| Crystal | Space group | Case | Functional | Remark | Result |
|---|---|---|---|---|---|
| Nb4N3 | I4/mmm, #139 | interstitial O (O(i)), alternative low-energy site, O coordinated by 6 Nb, 2.07 Å from the nearest ideal Nb position | r²SCAN | rough, from a coarse k-mesh | relaxation volume ΔV_rel 4.0 Å³ |
| tetragonal perovskite BaTiO3 | - | Y-on-Ti substitution (Y(Ti)) | DD-RSH-CAM | the perfect host is probably unstable at 0 K; a charge may not be stable; the carriers may be the host's own; set by a bond between the host's own atoms, which hardly bind the guest; this method missed its lab check | trap level Et − Ev (0/+) 0.92 eV; trap depth Ec − Et (0/+) 3.40 eV |
| BP (F-43m) with S on 3.12% of the P sites (1.3×10²¹ cm⁻³) | - | periodic array of neutral dopants, at the undoped r2SCAN lattice, site symmetry -43m | r²SCAN | not checked against measurements | mean NN distance dNN of S 1.993 Å; off-centre displacement of sulfur 0.00 Å; average bond length of the replaced host atom before doping 1.964 Å |
| Si4O5N2 on (001) silicon | - | N atom (bonded to 3 Si at 1.71 to 1.73 Å; 3.4 Å from the defect's centre; 1.9 Å into the amorphous Si4O5N2 from the interface) at an N dangling bond (backed by two Si) with added F (charge 0; 5.0 Å into the amorphous Si4O5N2 from the interface) in a stack | PBEsol ΔSCF on HSE06 geometries | atoms' shifts narrowly missed their lab check; one small model of the interface | ΔEB(N 1s) referenced to the average line position inside the a-Si4O5N2 layer without the defect 0.05 eV; N 1s initial-state shift with respect to the average binding energy in the interior of the amorphous Si4O5N2 without the defect 0.21 eV; final-state relaxation component of the nitrogen 1s photoemission shift from the average line inside the amorphous Si4O5N2 before the defect is introduced -0.16 eV |
| the reaction CO* → C* + O* on Ru/Si-terminated CsCl-type RuSi(110) precovered with 14.4 Si per nm² | - | 0.97 nm² cell | harmonic transition-state theory on RPBE//rev-vdW-DF2 | an adsorbed state may be short-lived; the surface itself rearranges | log10 of the forward rate constant in s⁻¹ at 200 °C 0.7; log10 of the forward rate constant in s⁻¹ at 300 °C 2.8; log10 of the forward rate constant in s⁻¹ at 400 °C 4.2 |
| O vacancy near the interface of orthorhombic HfO2(100) on amorphous SiO2 | - | within a-SiO2, 1.9 Å beyond interface 1, first shell of 2 Si | HSE06 | one site in one model | total spin magnetisation in charge state 0 0.00 Bohr magnetons; nearest Si–Si spacing across the vacancy for q = 0 2.39 Å |
| vacant O site with nitrogen introduced, located close to where amorphous Al2O3 meets the (001) face of bixbyite In2O3 | - | at a depth of 1.2 Å in amorphous Al2O3 from interface 1 | HSE06 | one site in one model | total spin magnetisation in charge state +4 1 Bohr magnetons; closest-neighbor bond length of the N atom, to O, charge state +4 1.275 Å; IAO atomic charge of N for the defect in charge state +4 0.10 e; max. Hirshfeld spin per atom (N, q = +4) 0.52 Bohr magnetons |
| amorphous In-Ga oxide (In:Ga = 2:1) | - | O atom (bonded to 3 In; 3.24 Å from the defect) at an O vacancy (charge +2; the missing O was bonded to 4 In; nearest metals In at 1.8 Å, In at 2.3 Å, In at 2.5 Å, In at 2.8 Å and Ga at 3.5 Å) | r²SCAN | such values missed their lab check; a learned potential made the glass; includes a lasting rearrangement of the glass | ¹⁷O quadrupolar coupling constant C_Q 5.51 MHz; quadrupolar asymmetry 0.26 |
| polar orthorhombic (Pca21) ZrO2 with Zn on 3.12% of the cation sites and compensating vacancies on 1.56% of the O sites | - | clamped to the polar phase's (111) plane at +2% biaxial strain, in its own lowest orientation, one quasi-random Zr31ZnO63 cell | r2SCAN+rVV10 | - | volume per cation site 34.70 Å³; σin-plane, mean (+ tensile, − compressive) 6.2 GPa |
| hydroxylated monoclinic HfO2(001), with 7.6 bridging OH per nm², then modified (OH replaced by F: 0.9 per nm²) | - | recoil ejection of HfF from the surface, kick along the outward normal to the group HfF as a whole with ligands that it shared with its neighbours, which has 5 Hf-O and 1 F-Hf bonds to the surface and whose Hf lies 1.75 Å below the highest atom, 1.06 nm² cell at 0 K | HSE06 on r2SCAN geometries | not checked against measurements | unrelaxed binding energy of HfF (cost of removal as a neutral unit, all atoms fixed) 20.52 eV |
| Si–Si bond cleavage by water in the Si cluster model SiF3-SiH2SiH3 in the aqueous phase | - | 3 additional explicit water molecules, pure water, associative mechanism | ωB97M-V/C-PCM//B3LYP-D4 | this method missed its lab check | Δ‡G at 25 °C (greatest increase from the reactants or any preceding local minimum) 101.6 kJ/mol; log10 of the per-bond transition state theory rate in s⁻¹ at 25 °C in pure H2O -5.0 |
| amorphous indium gallium zinc oxide with an atomic ratio of In:Ga:Zn = 1:4:1 | - | O atom (neighbours Ga at 1.89 Å (which has 4 O), Ga at 1.89 Å (4 O), In at 2.27 Å (5 O), Zn at 2.43 Å (5 O)), undefected host, quenched structure no. 2, broadening width 1 eV, energies corrected to reproduce the experimental peak in ZnO | r2SCAN with half a core hole | such values missed their lab check; a learned potential made the glass | oxygen K-edge XAS onset (0.25 Mb cross-section threshold) 532.66 eV; O K-edge XAS centroid (528–548 eV) 538.70 eV; E_peak (O K-edge XAS, peak 1 of 3) 535.2 eV; energy position of oxygen K-edge XANES peak 2 of 3 538.0 eV; oxygen K-edge NEXAFS peak position (3rd peak out of 3) 540.8 eV |
| SiO2(101) surface (α-cristobalite) bearing 4.9 OH/nm² as single silanols | - | reaction O-Ta(NMe2)4* + NH3 → O-Ta(NH2)(NMe2)3* + HNMe2 (co-reactant's ligand exchange; following O-H* + Ta(NMe2)5 → O-Ta(NMe2)4* + HNMe2; the grafted Ta is bonded to one O of the surface), 1.63 nm² supercell | r2SCAN+rVV10 | this method missed its lab check on barriers; a barrierless path may exist; a lower path may exist; the saddle may be that of another motion | activation energy from the adsorbed state 0.50 eV; ΔETS with reactants at infinite separation as reference -0.11 eV; reverse barrier from an intermediate 0.82 eV; energetic span δE, max(Ej − Ei) with state j after state i, desorption included 1.15 eV |
| aqueous cleavage of the Si-O bond of Si(CH3)(OH)2-OSiH3 (a cluster model of a low-k organosilicate) by water (helped by F⁻) | - | 3 additional explicit water molecules, 1 M etchant, associative mechanism | ωB97M-V/SMD//B3LYP-D4 | this method missed its lab check; no saddle was found, so a constrained structure stands in for it; in ωB97M-V/SMD it lies below a neighboring minimum, so is no barrier from that side | Gibbs energy of activation for TS1 measured from the separated reactants (Si-O formation and H transfer, 25 °C) 76.2 kJ/mol |
| aqueous Si-O scission with HF2⁻ as the etching species (SiH2(GeH3)-OH cluster for SiGe) | - | 3 additional explicit water molecules, 1 M etchant, associative mechanism | DLPNO-CCSD(T)/CBS//B3LYP-D4 plus ωB97M-V/SMD solvation | this method missed its lab check; the change with temperature is unreliable; rough, as its top isn't a saddle | decadic logarithm of the Eyring–Polanyi rate per bond in s⁻¹ at 80 °C with etchant at 1 mol dm⁻³ 3.0 |
| clean W(110) | - | surface W atom (bonded to H and 10 W; level with the adsorbate-free surface's top heavy atom; one of 3 alike) beside reacted SiH2(NEt2)2 (split into C8H21N2Si (on W) and H (on W)), adsorbate coverage of 0.67 per nm² | r2SCAN+rVV10 | other products may be lower | bonded W–H distance 2.03 Å; length of the shortest tungsten–tungsten bond 2.69 Å; largest bond length d(W–W) 3.14 Å |
| H2(ads) → 2 H(ads) on Al/Rh-terminated RhAl(110), N(CH3)2 precoverage 3.0 nm⁻² | - | supercell area of 1.01 nm² | r2SCAN+rVV10//rev-vdW-DF2 | the same calculation in rev-vdW-DF2 missed its lab check on clean surfaces' barriers; it may split as it lands; the top lies below the separated reactants or products | activation barrier relative to the adsorbed reactant -0.01 eV |
| the transition state of the gas-phase ligand exchange MoOCl3 + SiH2Cl2 → MoH(O)Cl2 + SiHCl3 | - | doublet path | ωB97X-D3(BJ) | - | forming Si–Cl bond length 2.35 Å; Mayer bond order (MBO) of the Si–Cl bond being formed 0.63 |
| rutile SnO2 | P42/mnm, #136 | N-on-O substitution neighboring a N-on-O substitution (N(O)–N(O)), charge 0, spin 1, about C2h symmetry, nucleus: O with 3 Sn at 2.06 to 2.08 Å, 2.92 Å from the atom with the most spin, mean of 4 alike | HSE06 | - | atomic p spin population ρp (PAW sphere) 0.017 electrons |
| clean (100) facet of TiC | - | ordered monolayer of the thiol C4H10S (R-SH → RS* + ½ H2, R = butyl), 5.36 molecules/nm², 1 per cell | optB88-vdW on rev-vdW-DF2 geometries | this kind of calculation missed its lab check; such changes were mostly too negative; noisy by about 0.05 eV | work function difference (coated minus uncoated) -2.10 eV |
| zinc-blende GaSb | F-43m | Be on Ga's site next to Ga on Sb's site, charge -1, C3v symmetry, local vibrational mode: the 2nd highest of 2 found about its light atoms | PBEsol at r2SCAN's lattice | - | harmonic vibrational frequency (64-site supercell, single k-point) 235 1/cm |
| bcc Ta | - | diffusion of the Pd(Ta)-v(Ta) complex, path: the lowest for long-range travel | RPBE | - | migration barrier 1.28 eV |
| CH2C(C)O adsorbate on the Al/Ru-terminated RuAl(110) facet | - | - | optB88-vdW//rev-vdW-DF2 | the same calculation in rev-vdW-DF2 missed its lab check | E_f [CH4(g)/H2O(g)/H2(g) reference] 3.22 eV |
| Al3Sc | Pm-3m | Br migration by the interstitial mechanism, at rest Br takes a site of Al and pushes that atom out | RPBE + harmonic transition-state theory on rescaled r2SCAN geometries and vibrations | not checked against measurements; the small cell strains the saddle, raising its energy; most of the impurity would be trapped at vacancies, so a measured diffusivity would be lower | log₁₀[D(100 °C)/(m² s⁻¹)] -26.0; log₁₀[D(400 °C)/(m² s⁻¹)] -17.8; log₁₀[D(800 °C)/(m² s⁻¹)] -14.0; diffusion activation energy Q (from the slope of the Arrhenius plot at 400 °C) 1.37 eV; log10 of the diffusion pre-exponential factor D0 (m²/s) at 400 °C -7.5 |
| bare (110)-oriented In0.5Ga0.5As substrate | - | etch step *Ga + *AsH2 + HBr(g) → *Ga-Br + AsH3(g) (HBr turning AsH2 into AsH3, with its Br going to Ga; once the site has reacted with 2 HBr), cell area 1.46 nm² | transition-state theory on r2SCAN+rVV10 | not checked against measurements; a lower path may exist; the alloy is an ordered stand-in | log₁₀ of the barrier-crossing rate (s⁻¹ per free site) from the gas phase at 25 °C and 1 Torr 4.0; log₁₀ of the barrier-crossing rate (s⁻¹ per free site) from the gas phase at 250 °C and 1 Torr 3.4; log₁₀ of the barrier-crossing rate (s⁻¹ per free site) from the gas phase at 600 °C and 1 Torr 3.2; log (base 10) of the forward rate constant in 1/s at 25 °C, with the barrier measured from the start of the path 1.1; log (base 10) of the forward rate constant in 1/s at 250 °C, with the barrier measured from the start of the path 6.3; log (base 10) of the forward rate constant in 1/s at 600 °C, with the barrier measured from the start of the path 9.1 |
| gas-phase reaction Ti(NHMe)(OMe)3 → Ti(OMe)3 + NHMe | - | - | a collision-limit estimate on PBE0-D3(BJ) | not checked against measurements | log10 of an upper bound on the high-pressure rate constant in s⁻¹ at 200 °C -13.7; log10 of an upper bound on the high-pressure rate constant in s⁻¹ at 300 °C -7.9; log10 of an upper bound on the high-pressure rate constant in s⁻¹ at 400 °C -3.9 |
| c-In2O3 | - | Zn-on-In substitution neighboring a N-on-O substitution (Zn(In)–N(O)), charge +1, spin 1/2, on the In site with 6 O at a mean 2.19 Å, about C1 symmetry, nucleus: In with 5 O at 2.12 to 2.24 Å and 1 N at 2.29 Å, 2.29 Å from the atom with the most spin | HSE06 | - | spin density integrated over the atom's Voronoi cell -0.002 electrons; s-orbital spin population in the atom's PAW sphere -0.004 electrons; atomic p spin population ρp (PAW sphere) -0.002 electrons; d-projected spin magnetization within the atom's PAW sphere 0.002 electrons |
| amorphous Ga-Zn oxide (Ga:Zn = 1:2) | - | O atom (bonded to 3 Zn; 2.99 Å from the defect) at an O vacancy (charge +2; the missing O was bonded to 1 Ga and 3 Zn; nearest metals Zn at 2.1 Å, Zn at 2.3 Å, Zn at 2.5 Å, Ga at 3.1 Å and Zn at 3.3 Å) | r²SCAN | such values missed their lab check; a learned potential made the glass; includes a lasting rearrangement of the glass | ¹⁷O quadrupolar coupling constant C_Q 6.02 MHz; quadrupolar asymmetry 0.43 |
| Si(100)-(2×1), with one OH and one H on each dimer, and every OH on the same side of the row | - | band of the Si-H stretch of SiH bonded to three Si (2 modes per cell) at the reacting site before the step O-H* + O-MoO2Cl* → (O)2MoO2* + HCl (earlier: MoO2Cl2 binds at O-H and loses Cl as HCl), 1.2 nm² cell | rev-vdW-DF2 | - | intensity-weighted mean harmonic frequency 2087 1/cm |
| rutile GeO2 | P42/mnm | Cd on Ge's site, charge 0, spin 1, about D2h symmetry, nucleus: Ge with 6 O at 1.84 to 1.91 Å, 3.48 Å from the atom with the most spin, mean of 4 alike | DD-PBE0 on HSE06 geometries | - | CQ(⁷³Ge) 25.3 MHz; spin density integrated over the atom's Voronoi cell -0.001 electrons |
| CH3C adsorbed on Al/Cu-terminated η2-CuAl(001) (axes b < c < a) | - | - | optB88-vdW//rev-vdW-DF2 | the same calculation in rev-vdW-DF2 missed its lab check | formation energy relative to CH4(g) and H2(g) 2.08 eV |
| fluorinated bixbyite Y2O3(111) surface with 3.1 bridging F/nm² | - | etch step *YF + HCl(g) → *YF-Cl + H (on 1 O), where Cl is shared with Y and Y (HCl splitting its H-Cl bond), at a site with one Y that starts bonded to O at 2.21, O at 2.27, O at 2.30, O at 2.32, O at 2.34 and F at 2.40 Å, 1.94 nm² cell | r2SCAN+rVV10 | - | zero-point energy correction to the reaction energy relative to the separated reactants 0.16 eV |